Calculated properties

Within r2SCAN+rVV10, Ir_1 on clean TaC(100) (no chemical reaction with the support) (remark: this method missed its lab check) is found to have an adatom binding energy E$_b$, free-atom reference (positive = bound) of 5.68 eV. Within r2SCAN molecular dynamics, one impact of a neutral 14.3 eV Xe atom on bare Pt(111) (incident at 45° from the normal, on a line that passes 0.88 Å from Pt at the top and 1.29 Å from Pt at the top, slab at 0 K, depths below the host's highest atom, negative above it) (remark: one trajectory, not a mean) is found to have a PE gain (t = 1.3 fs) of -0.07 eV, a PE gain (t = 16.5 fs) of -0.11 eV, a PE gain (t = 30.6 fs) of -0.11 eV, a PE gain (t = 44.8 fs) of 0.05 eV, a PE gain (t = 59.1 fs) of 0.63 eV and a PE gain (t = 73.9 fs) of 2.85 eV. Within rev-vdW-DF2, CCC(C)O on Ru(10-11) is found to have a q$_{Bader}$(ads) of -1.25 e, an adsorbate-induced work function change, one adsorbate per 0.93 nm² of 0.76 eV and an ω$_{max}$ of the adsorbate (harmonic) of 1691 1/cm. Os on Hf's site in monoclinic HfO2 [P21/c] (in its lowest form at each charge) was studied in HSE (remark: the supercell may bias an open shell's anisotropy; not checked against measurements), where its ΔE^f (q = 0, hydrostatic, ΔV/V$_0$ = -1.5%) equals -23 meV, its ΔE^f (q = 0, hydrostatic, ΔV/V$_0$ = +1.5%) equals 31 meV, its formation enthalpy change of the defect in charge state 0 with -2% equibiaxial strain in the (001) plane equals -208 meV, its formation enthalpy change of the defect in charge state 0 with +2% equibiaxial strain in the (001) plane equals 162 meV, its formation energy relative to the unstrained crystal at -1% strain under [100] uniaxial stress, defect charge 0 equals -6 meV and its formation energy relative to the unstrained crystal at +1% strain under [100] uniaxial stress, defect charge 0 equals 3 meV.